Formula & System & Theory & Remark & Br-Al distance of the newly formed bond in the product [Å] \\
\hline
fluorinated α-Al2O3(0001), with 15.3 F per nm² & ligand transfer F* + SiBr4 → Br* + SiFBr3, which hands Br to a top Al atom (originally bonded to 3 O and 3 F), 1.37 nm² cell & r²SCAN+rVV10 & a surface atom is also pulled from its site; the product has a lower form & 2.20 \\